Simulation summary

[DFT-PBEsol] Sr2Pt3Al4Ge (P-4m2), Pb substituting for Ge, 1 in 4: D(E) averaged from about 0.4 eV below to about 0.4 eV above EF = 0.486 states/eV per atom
[mBEEF] Ti2PdZn (I4/mmm), (100) surface, 3.8 Å film: work function = 3.8 eV
[hybrid DFT (HSE06)] Na₂SnBr₄ (Cmmm), neutral Sn interstitial, 28-atom host supercell, chemical potentials taken from the elemental phases: formation energy = 2.1 eV
[WC] chalcopyrite AgGaS2 (I-42d), Lu substituting for Ag, 1 in 10 (remark: doubtful: it includes the strain energy of another functional's geometry): substitutional energy = -0.8 eV